Q: What does ωB97M-V//r2SCAN+rVV10 give for the reaction O-SiH2(NEt2)* + OH → O-SiH(NEt2)(OH)* + H (ligand's substitution by a radical; following O-H* + SiH2(NEt2)2 → O-SiH2(NEt2)* + HNEt2; the grafted Si is bonded to one O of the surface) on silanol-terminated SiO$_2$(101) in the α-cristobalite structure, α$_{OH}$ = 4.9 OH/nm² (single silanols only) (1.63 nm² cell) (remark: not checked against measurements; an electron probably moves on adsorption; the surface has already gained unpaired spins)?
A: The ΔE$_{ads}$ before reaction (negative if bound) is -2.15 eV.

Task: estimate the rev-vdW-DF2//r2SCAN+rVV10 result for the ligand transfer F* + ZrCl4 → Cl* + ZrFCl3, which hands Cl to a top Li atom (originally bonded to 5 F) on LiF(100) surface (1.18 nm² cell) (remark: not checked against measurements).
Answer: adsorption energy of the reactant in the initial state, negative when bound -0.76 eV and net reaction energy including product desorption, relative to the separated reactants 0.16 eV

Q: What does r2SCAN+rVV10 give for the etch step (*Si)2(*SiH)Si• + SF4(g) → (*Si)2(*SiH)SiF + SF3(g) (the dangling bond taking F from SF4) on dimerized Si(100)-(2×1) with one terminal Si-H bond per dimer atom (1.18 nm² cell) (remark: not checked against measurements)?
A: The energy of adsorption before reaction (negative = favourable) is -0.64 eV and the reaction energy from separated reactants to adsorbed products is -1.97 eV.

Q: What does rev-vdW-DF2//r2SCAN+rVV10 give for the reaction N2H4(g) → N2H3* + H* (dissociative adsorption; N2H3 goes to the In atom and H to the N atom) at two bonded surface atoms (bare In and bare N) on bare InN(10$\bar{1}$0) surface (1.61 nm² cell) (remark: not checked against measurements)?
A: The ΔE$_{ads}$ before reaction (negative if bound) is -1.74 eV and the reaction energy ΔE, separated reactants → product is -2.54 eV.

Q: What does RPBE//r2SCAN+rVV10 give for the etch step (*Ge)3Ge(OCH3) + H2O(g) → (*Ge)2Ge(OCH3)(OH) + *GeH (H2O breaking the Ge-Ge back bond) on H/Ge(111) at a coverage of one H on every top-layer Ge atom (1.25 nm² cell) (remark: not checked against measurements)?
A: The energy of adsorption before reaction (negative = favourable) is -0.07 eV and the ΔE (separated reactants → product) is 1.29 eV.

Q: What does HSE06-D3(BJ)//r2SCAN+rVV10 with a ωB97M-V cluster correction give for the etch step (*N)Si(OH)3 + H2O(g) → *NH + Si(OH)4(g) (H2O breaking the last Si-N back bond, with a neighbouring group of the surface as the proton's relay; once the site has reacted with 2 H2O) on (0001)-oriented β-Si$_3$N$_4$ covered by NH$_2$ and NH species at respective areal densities of 6.0 and 6.0 per nm² (1.50 nm² cell) (remark: not checked against measurements)?
A: The energy of adsorption before reaction (negative = favourable) is -0.55 eV, the energy of the separated products relative to the separated reactants is -0.03 eV, the reaction energy from separated reactants to adsorbed products is -1.16 eV and the desorption energy of the gas-phase product is 1.14 eV.

Q: What does r2SCAN+rVV10 give for the reaction GaCl3(g) → GaCl2* + Cl* (dissociative adsorption; GaCl2 goes to the As atom and Cl to the Al atom) at two bonded surface atoms (bare Al and bare As) on clean AlAs(110) (1.36 nm² cell) (remark: not checked against measurements)?
A: The pre-reaction adsorption energy (negative = energetically favorable) is -2.78 eV.

Q: What does RPBE//r2SCAN+rVV10 give for the ligand transfer F* + GaCl3 → Cl* + GaFCl2, which hands Cl to a top Al atom (originally bonded to 3 O and 3 F) on fluorinated α-Al$_2$O$_3$(0001) with 15.3×10¹⁴ F/cm² (1.37 nm² cell) (remark: not checked against measurements)?
A: The adsorption energy of the reactant in the initial state, negative when bound is 0.21 eV and the energy change of reaction at infinite separation of reactants and products, using the lowest-energy form of the surface found is 1.62 eV.

Q: What does HSE06-D3(BJ)//r2SCAN+rVV10 give for the reaction Ga(C2H5)3(g) → Ga(C2H5)2* + C2H5* (dissociative adsorption; Ga(C2H5)2 goes to the As atom and C2H5 to the Ga atom) at two bonded surface atoms (bare Ga and bare As) on clean (2×2)-reconstructed GaAs(111)A surface (1.66 nm² cell) (remark: not checked against measurements)?
A: The ΔE$_{ads}$ before reaction (negative if bound) is -1.09 eV and the reaction energy ΔE, separated reactants → product is -1.81 eV.

Task: estimate the rev-vdW-DF2//r2SCAN+rVV10 result for the reaction AsH2C(CH3)3(g) → AsHC(CH3)3* + H* (dissociative adsorption; AsHC(CH3)3 goes to the Ga atom and H to the Sb atom) at two bonded surface atoms (bare Ga and bare Sb) on bare GaSb(110) surface (1.58 nm² cell) (remark: not checked against measurements).
Answer: ΔE$_{ads}$ before reaction (negative if bound) -0.77 eV and reaction energy ΔE, separated reactants → product -0.51 eV

Task: estimate the ωB97M-V//r2SCAN+rVV10 result for the ligand transfer F* + HCOOH → HCOO* + HF, which hands HCOO to a top Zr atom (originally bonded to 6 F) on β-ZrF$_4$($\bar{1}$11) surface (1.80 nm² cell) (remark: not checked against measurements).
Answer: adsorption energy of the reactant in the initial state, negative when bound -1.27 eV, reaction energy from the separated reactants to the adsorbed products, before desorption 0.31 eV and energy change of reaction at infinite separation of reactants and products, using the lowest-energy form of the surface found 0.07 eV

Q: What does rev-vdW-DF2//r2SCAN+rVV10 give for the reaction GaMe3 → GaMe2* + Me* (dissociative adsorption) on Al(111) clean surface (1.10 nm² cell) (remark: not checked against measurements)?
A: The ΔE$_{ads}$ before reaction (negative if bound) is -0.55 eV and the reaction energy ΔE, separated reactants → product is -0.69 eV.

Q: What does rev-vdW-DF2//r2SCAN+rVV10 give for the reaction NH3(g) → NH2* + H* (dissociative adsorption; NH2 goes to the Ge atom and H to the Sn atom) at the two atoms of one dimer (bare Ge and bare Sn) on otherwise H-passivated Ge(001)-2×1 surface (2.56 nm² cell) (remark: not checked against measurements)?
A: The ΔE$_{ads}$ before reaction (negative if bound) is -0.98 eV and the reaction energy ΔE, separated reactants → product is -0.37 eV.

Q: What does RPBE//r2SCAN+rVV10 give for the reaction N2H4(g) + H* → N2H3* + H2(g) (exchange with a surface group; the molecule's H atom bonds to the surface group's H atom, and the rest of the molecule stays on the surface) at a surface Ga atom on otherwise bare GaN(11$\bar{2}$0) surface (1.14 nm² cell) (remark: not checked against measurements)?
A: The pre-reaction adsorption energy (negative = energetically favorable) is -1.18 eV, the energy of the separated products relative to the separated reactants is -0.06 eV, the reaction energy from isolated reactants to adsorbed products (before desorption) is 0.02 eV and the desorption energy E$_{des}$ of the gaseous product is -0.08 eV.

Q: What does RPBE//r2SCAN+rVV10 give for the etch step *InF2 + HF(g) → *InF2-F + H (on 1 O), where F is shared with In and In (HF splitting its H-F bond; once the site has reacted with 2 HF) on bare C-type (bixbyite) In$_2$O$_3$(111) (1.78 nm² cell) (remark: not checked against measurements)?
A: The energy of adsorption before reaction (negative = favourable) is -0.65 eV and the ΔE (separated reactants → product) is 0.46 eV.

Task: estimate the rev-vdW-DF2//r2SCAN+rVV10 result for the reaction GaMe3 → GaMe2* + Me* (dissociative adsorption) on bare Co(0001) (0.84 nm² cell) (remark: not checked against measurements).
Answer: ΔE$_{ads}$ before reaction (negative if bound) -0.93 eV, reaction energy ΔE, separated reactants → product -1.75 eV and reaction energy at the most stable site found, from separated reactants to product -1.79 eV

Q: What does r2SCAN+rVV10 give for the etch step CF4(g) → CF3 (on 2 Zr) + F (on 1 Zr) (CF4 breaking its C-F bond) on bare (100) facet of ZrN (1.36 nm² cell) (remark: not checked against measurements; its electronic state is in doubt)?
A: The adsorption energy of the reactant in the initial state, negative when bound is -0.34 eV and the ΔE$_{rxn}$ (separated reactants → product) is -3.79 eV.

Task: estimate the RPBE//r2SCAN+rVV10 result for the reaction OH* + H2S → SH* + H2O (surface group's replacement) on hydroxylated rutile SnO2(110), with 4.7 terminal OH and 4.7 bridging OH per nm² (1.29 nm² cell) (remark: not checked against measurements; sensitive to the slab's thickness).
Answer: ΔE$_{ads}$ before reaction (negative if bound) 0.02 eV, overall reaction energy, from separated reactants to separated products -0.01 eV, reaction energy from separated reactants to adsorbed products, before desorption 0.09 eV and E$_{des}$ of the gaseous product -0.10 eV

Task: estimate the ωB97M-V//r2SCAN+rVV10 result for the ligand transfer F* + SOCl2 → Cl* + SOFCl, which hands Cl to a top Ga atom (originally bonded to 3 F and 2 O) on fluorinated β-Ga2O3(010), with 11.6 F per nm² (1.37 nm² cell) (remark: not checked against measurements; the surface is metastable, as it has a lower form).
Answer: adsorption energy of the reactant in the initial state, negative when bound -1.18 eV, net reaction energy including product desorption, relative to the separated reactants -0.40 eV, reaction energy from the separated reactants to the adsorbed products, before desorption -0.93 eV, desorption energy (E$_{des}$) of the gas-phase product 0.54 eV and energy change of reaction at infinite separation of reactants and products, using the lowest-energy form of the surface found -0.54 eV

Task: estimate the r2SCAN+rVV10 result for the reaction Cu(acac)2 → Cu(acac)* + acac* (dissociative adsorption) on Cu(111) clean surface (0.88 nm² cell) (remark: not checked against measurements; a bond of the adsorbed molecule has already changed).
Answer: ΔE$_{ads}$ before reaction (negative if bound) -1.91 eV

Q: What does rev-vdW-DF2//r2SCAN+rVV10 give for the reaction O-Hf(C5H5)(NMe2)2* + H2O → O-Hf(C5H5)(NMe2)(OH)* + HNMe2 (co-reactant's ligand exchange; following O-H* + HfCp(NMe2)3 → O-Hf(C5H5)(NMe2)2* + HNMe2; the grafted Hf is bonded to one O and one OH of the surface) on amorphous HfO$_2$ with 6.7 OH groups per square nanometer (1.19 nm² cell) (remark: not checked against measurements; one patch of a glass that a learned potential made)?
A: The ΔE$_{ads}$ before reaction (negative if bound) is -0.76 eV, the overall reaction energy, from separated reactants to separated products is -0.93 eV, the reaction energy from separated reactants to adsorbed products, before desorption is -1.54 eV and the E$_{des}$ of the gaseous product is 0.62 eV.

Q: What does RPBE//r2SCAN+rVV10 give for the etch step *InCl + Cl2(g) → *InCl-Cl + Cl (on 1 P), where Cl is shared with In (Cl2 splitting its Cl-Cl bond; once the site has reacted with 1 Cl2) on bare (110) facet of InP (1.47 nm² cell) (remark: not checked against measurements)?
A: The adsorption energy of the reactant in the initial state, negative when bound is -0.04 eV and the ΔE$_{rxn}$ (separated reactants → product) is -1.61 eV.

Q: What does r2SCAN+rVV10 give for the etch step (*N)(*O)2Si(NH2) + HCl(g) → (*N)(*O)SiCl(NH2) + *OH (HCl breaking the Si-O back bond) on amorphous Si$_2$N$_2$O surface with 1.7 NH$_2$/nm², 3.4 OH/nm² and 3.4 NH/nm² (at the Si that starts bonded to O at 1.63, O at 1.64, N at 1.71 and N at 1.72 Å, whose 1.63 Å bond breaks, 1.18 nm² cell) (remark: not checked against measurements; a proton is already shared or passed in the adsorbed state; one patch of a glass that a learned potential made; one site of one small amorphous model; the surface is metastable, as it has a lower form)?
A: The energy of adsorption before reaction (negative = favourable) is -0.85 eV.

Task: estimate the r2SCAN+rVV10 result for the reaction Cl(g) + H* → HCl(g) (abstraction by a radical) at a surface C atom on C(110):H diamond (1.07 nm² cell) (remark: not checked against measurements; the surface has already gained unpaired spins).
Answer: ΔE$_{ads}$ before reaction (negative if bound) -1.29 eV

Task: estimate the RPBE//r2SCAN+rVV10 result for the reaction N2H4(g) + H* → N2H3* + H2(g) (exchange with a surface group; the molecule's H atom bonds to the surface group's H atom, and the rest of the molecule stays on the surface) at a surface Al atom on otherwise clean AlN(11-20) (1.07 nm² cell) (remark: not checked against measurements).
Answer: pre-reaction adsorption energy (negative = energetically favorable) -1.46 eV, energy of the separated products relative to the separated reactants -0.77 eV, reaction energy from isolated reactants to adsorbed products (before desorption) -0.75 eV and desorption energy E$_{des}$ of the gaseous product -0.02 eV

Q: What does r2SCAN+rVV10 give for the reaction W(CO)6 → W(CO)5* + CO* (dissociative adsorption) on Ag(111) clean surface (1.15 nm² cell) (remark: not checked against measurements)?
A: The ΔE$_{ads}$ before reaction (negative if bound) is -0.46 eV, the reaction energy ΔE, separated reactants → product is -0.61 eV and the reaction energy at the most stable site found, from separated reactants to product is -0.72 eV.

Task: estimate the RPBE//r2SCAN+rVV10 result for the ligand transfer F* + Ga(CH3)3 → CH3* + GaF(CH3)2, which hands CH3 to a top In atom (originally bonded to 6 F) on InF$_3$(01$\bar{1}$2) surface (1.17 nm² cell) (remark: not checked against measurements; a ligand has nearly transferred in the adsorbed state).
Answer: adsorption energy of the reactant in the initial state, negative when bound -0.41 eV

Q: What does ωB97M-V//r2SCAN+rVV10 give for the etch step *Zn + *SH + HCl(g) → *Zn-Cl + H2S(g) (HCl turning SH into H2S; once the site has reacted with 1 HCl) on adsorbate-free zinc-blende ZnS(110) surface (1.22 nm² cell) (remark: not checked against measurements)?
A: The adsorption energy of the reactant in the initial state, negative when bound is -0.55 eV and the net reaction energy including product desorption, relative to the separated reactants is 0.27 eV.

Task: estimate the r2SCAN+rVV10 result for the reaction H(g) + F* → HF(g) (abstraction by a radical) at a surface C atom on otherwise H-covered diamond(001)-2×1 (a neighbouring C bears H, 1.01 nm² cell) (remark: not checked against measurements).
Answer: ΔE$_{ads}$ before reaction (negative if bound) -0.07 eV, overall reaction energy, from separated reactants to separated products -0.73 eV, reaction energy from separated reactants to adsorbed products, before desorption -1.23 eV and E$_{des}$ of the gaseous product 0.49 eV